TiNbC₂ [R3̄m, No. 166] / SevenNet-l3i5 (machine-learned potential) / volume 10.8 Å3/atom
Sr₂Ca₂Mn₂O₇ [P2₁/c, No. 14] / PBE+U / cell parameter a 6.707 Å / unit cell dimension b 5.584 Å / c 10.62 Å / interaxial angle β in the conventional cell 113.1 degrees